Simulation summary

When a W-on-Al substitution in CuAl (space group No. 12) (Al(4i) site with d<sub>NN</sub> = 2.43 Å (to Cu), cell angle β = 125°) is calculated with r²SCAN + defect scattering theory (remark: not checked against measurements), the orientationally averaged specific residual resistivity (dilute limit) is 41.8 μΩ cm per at.%, the dilute-limit defect resistivity per at.% for current along a is 53.1 μΩ cm per at.%, the dρ_0,b/dc (c → 0) is 32.8 μΩ cm per at.% and the Δρ<sub>0</sub>,c per at.% in the dilute limit is 37.7 μΩ cm per at.%.

We ran rev-vdW-DF2 on pseudomorphic Cu on Rh(111) (remark: the same calculation in r2SCAN+rVV10 missed its lab check on wetting) and found that its ΔE per atom for adding monolayer 1 from unstrained bulk metal (< 0 for wetting) is -0.18 eV, its layer-resolved formation energy per atom, ML 2, relative to unstrained bulk metal is -0.02 eV, its layer-resolved formation energy per atom, ML 3, relative to unstrained bulk metal is 0.04 eV, its Δγ = (E<sub>ML</sub>/sub − E<sub>sub</sub> − N E<sub>bulk</sub>)/A is -0.46 J/m², its E<sub>b</sub> per atom at 1 ML vs. free atoms (positive = bound) is 3.78 eV and its energy per film atom to move the first monolayer from on top of the substrate to just below its top layer is 0.33 eV.

We ran rev-vdW-DF2 on adsorbed CH<sub>3</sub>N on ε-TaN(10-11) (N termination) and found that its d<sub>min</sub>(N–Ta), adsorbate N to surface Ta is 2.02 Å, its longest intra-adsorbate C-H bond length is 1.11 Å and its adsorbate C–N bond length is 1.46 Å.

We ran r²SCAN+rVV10 on a TiO<sub>2</sub>/SnO<sub>2</sub> superlattice (rutile phase, (110) stacking) (Pm structure, 1/3 cation layers per period, no external stress) (remark: not checked against measurements) and found that its effective number of nearest neighbors around Sn is 6, its largest deviation of Sn from its ideal lattice site is 0.06 Å and its largest deviation of O from its ideal lattice site is 0.09 Å.

We ran DFT-r2SCAN on a free-standing 1.7 nm thick (001) film of TiSi2 (space group Fddd) (with a the shortest axis and c the longest, 8 atomic layers, with 5.1 N atoms/nm² adsorbed in an ordered layer on the top face) (remark: magnetic here, unlike the bulk, perhaps spuriously) and found that its perpendicular offset Δz of N above the highest-lying atom of the film is 0.82 Å and its smallest N adatom–Si nearest-neighbour separation is 1.74 Å.

We ran transition-state theory on CCSD(T)//PBE0-D3(BJ) on the gas-phase reaction AlCl2(NHMe) → AlHCl2 + HN=CH2 (remark: not checked against measurements; the saddle lies below the separated products) and found that its log10 k<sub>uni</sub> (s⁻¹) in the high-pressure limit at 200 °C is -6.5, its log10 k<sub>uni</sub> (s⁻¹) in the high-pressure limit at 300 °C is -3.1 and its log10 k<sub>uni</sub> (s⁻¹) in the high-pressure limit at 400 °C is -0.7.

We ran PBEsol (partly with r²SCAN force constants) + T-matrix and Boltzmann transport on H in an interstitial position in B3 aluminum antimonide (net charge -1 per defect, number density 1 x 10^20/cm^3, scattering by free charge carriers excluded) (remark: the same calculation in r2SCAN missed its lab check on dopants that give free carriers; the defect's scattering is probably a little low) and found that its κ<sub>lat</sub>(200 K) is 33.3 W/(m·K), its κ<sub>lat</sub>(400 K) is 18.1 W/(m·K) and its κ<sub>lat</sub>(600 K) is 12.3 W/(m·K).

When HfO<sub>2</sub>:(In,Ta) in the polar Pca2₁ phase, on 3.12% and 3.12% of cation sites respectively (σ = 0, Hf<sub>30</sub>InTaO<sub>64</sub> SQS (one configuration), homogeneous P reversal through Pbcm, O anions traversing the metal planes) is calculated with HSE06 on r²SCAN+rVV10 geometries, the computed electronic band gap (at the transition state) is 5.41 eV.